DFT results

CSnYZr in #164 was studied in PET-OMat-S (machine-learned potential), where its energy of formation equals -0.7 eV per atom. TaWSi2C4 in P3m1 was studied in r2SCAN+SOC, where its energy of formation equals 0.0 eV per atom. Within r2SCAN meta-GGA, GeMo in #198 is found to have an energy of formation of -0.1 eV per atom. Within DFT (PBEsol), Hf3Ir6Mg2Mn in #71 is found to have an energy of formation of -0.7 eV per atom.